DFT results

HSE06 predicts that ScZr4In (Cmmm) has a heat of formation of -0.19 eV atom⁻¹.

MS0 gives CoNi3Al2 (Pmmm) (spins parallel) a highest spin magnetic moment among all atomic sites of 1.779 μ_B.

HSE06 predicts that ilmenite-type ZnTiO3 (+1% uniaxial strain along [0001], other dimensions held) has an avg. NN distance r_NN of 1.903 angstrom, a minimum first-shell distance around O of 1.868 angstrom and a largest O–ligand distance in the first coordination shell of 2.258 angstrom.

PBEsol predicts that La4SbP2Te (P2/m) (remark: without LO-TO splitting) has a top zone-centre optical mode of 246 cm^-1.

PET-MAD-S 1.6 (machine-learned potential) gives ZnCd3SeTe3 (Amm2) (remark: without LO-TO splitting) a top zone-centre optical mode of 178 cm^-1.

optPBE-vdW predicts that TiNbN2 (R-3m) has a heat of formation of -1.50 eV atom⁻¹.

MACE-MPA-0 (machine-learned potential) predicts that Y2ZrO3 (P-3m1) has a G_H of 37.22 GPa, an E_Hill of 103.2 GPa, a single-crystal elastic constant C11 of 198.7 GPa, a single-crystal elastic constant C12 of 128.7 GPa, a single-crystal elastic constant C13 of 126.8 GPa and a single-crystal elastic constant C33 of 202.8 GPa.

HSE06 gives BaRhO3 (P63/mmc) a calculated bandgap of 0.00 eV.

PBEsol gives LiAg4 (Immm) a θ_D from elastic constants of 227.4 K.

r2SCAN gives Fe3B (I-42m) (-3.6% biaxial strain in the (100) plane) a D(E) averaged from about 0.4 eV below to about 0.4 eV above E_F of 0.560 states/eV per atom, a spin polarization near E_F of -24.47 % and a highest spin magnetic moment among all atomic sites of 2.349 μ_B.

SevenNet-l3i5 (machine-learned potential) gives Ag7Cu (I4/mmm) a G_H of 23.62 GPa, an E_Hill of 65.60 GPa, a single-crystal elastic constant C11 of 117.3 GPa, a single-crystal elastic constant C12 of 89.48 GPa, a single-crystal elastic constant C13 of 88.73 GPa and a single-crystal elastic constant C33 of 117.8 GPa.

rev-vdW-DF2 predicts that Zr2HfS2Se4 (P3m1) (+1.5% biaxial strain in the (0001) plane) has a median optical excitation energy of 2.674 eV, a ΔE vs. the undeformed cell of 4.494 meV/atom and an average of the two in-plane principal stresses (tension taken as positive) of 2.013 GPa.

N12 gives NpSi2 (C2/c) a D(E) averaged from about 0.4 eV below to about 0.4 eV above E_F of 1.649 states/eV per atom and a highest spin magnetic moment among all atomic sites of 3.482 μ_B.

PBEsol gives SnC (R-3m) (on the lattice of GeC) a D(E) averaged from about 0.2 eV below to about 0.2 eV above E_F of 0.134 states/eV per atom.

HSE06 gives TaNb (I41/amd) a calculated bandgap of 0.00 eV.

HSE06+D3 gives C6H6Se4 (P21) (at 1.5 GPa) an a of 6.271 angstrom, a cell parameter along the b axis of 9.284 angstrom, a unit-cell edge length c of 7.243 angstrom, a mass density of 3.155 g cm⁻³, an avg. NN distance r_NN of 1.334 angstrom and a minimum first-shell distance around H of 1.083 angstrom.

LAK gives PdNi2AgIn2 (Cmmm) (remark: doubtful: it includes the strain energy of another functional's geometry) a heat of formation of 0.01 eV atom⁻¹.

r²SCAN+rVV10 predicts that Co2Cu2In2BiSb (P1) (P1 order with 67% unlike pairs) has a D(E) averaged from about 0.4 eV below to about 0.4 eV above E_F of 0.543 states/eV per atom.

r2SCAN predicts that In3AlGaP2As3 (Pm) (-1.6% uniaxial strain along [001]) has a harmonic mean of the directional hole effective masses of 0.172 m₀, a ΔE vs. the undeformed cell of 2.289 meV/atom and a uniaxial stress (+ tensile, − compressive) of -1.841 GPa.

r2SCAN predicts that ZnSnSb2 (I-42d) (+3% uniaxial strain along [100]) has an average volume per atom of 31.9 Å³ per atom.

MACE-MPA-0+D3(BJ) (machine-learned potential) predicts that Rb3ReO4 (Imm2) (+1.2% uniaxial strain along [001]) (remark: doubtful: it relaxed to a cell whose proportions differ from the given one's by over 8%) has an average volume per atom of 22.3 Å³ per atom.

SevenNet-l3i5 (machine-learned potential) predicts that RuNiCu5Al (Pmm2) has an average volume per atom of 12.4 Å³ per atom.

r2SCAN gives TiMoAs2 (Pmc21) (-1% uniaxial strain along [001]) a D(E) averaged from about 0.2 eV below to about 0.2 eV above E_F of 0.397 states/eV per atom, a ΔE vs. the undeformed cell of 1.002 meV/atom and a uniaxial stress (+ tensile, − compressive) of -1.772 GPa.

HSE06 gives BaTeBr (Immm) a mass density of 4.769 g cm⁻³, an avg. NN distance r_NN of 3.113 angstrom, an a of 4.857 angstrom, a cell parameter along the b axis of 6.244 angstrom, a unit-cell edge length c of 15.84 angstrom and an average distance from the Te site to its first coordination shell of 2.783 angstrom.

SOGGA gives C4H8N10O8 (P-1) (at 1 GPa) (remark: doubtful) an average electron effective mass of 4.39 m₀.

r²SCANh predicts that Sb4Ta2O11 (P-1) (+3% biaxial strain in the (001) plane) has a calculated E_g^dir of 3.806 eV.

HSE06 predicts that BeCdZnSe3 (Imm2) has a calculated bandgap of 2.52 eV.

PET-OMat-S (machine-learned potential) predicts that Nb3Se4 (P63/m) has a single-crystal elastic constant C44 of 53.97 GPa, a Poisson's ratio (Hill) of 0.257, a polycrystalline P-wave velocity of 4.545 km/s, a polycrystalline transverse sound velocity of 2.598 km/s and a θ_D from elastic constants of 305.1 K.

HSE06+D3 predicts that hcp Ar (P63/mmc) (at 1 GPa) (remark: doubtful: two programs disagree under rVV10) has a harmonic mean of the directional hole effective masses of 2.552 m₀.

PBEsol predicts that Fe5Co2Sn (I4/mmm) has a heat of formation of 0.04 eV atom⁻¹.

PET-OMAD-S (machine-learned potential) gives Pb4Cd2TeSSe4 (C2) (-0.8% biaxial strain in the (100) plane) an average volume per atom of 26.5 Å³ per atom.

PET-OMat-S (machine-learned potential) gives Mg6S2SeTe3 (P3m1) a compression modulus of 40 GPa.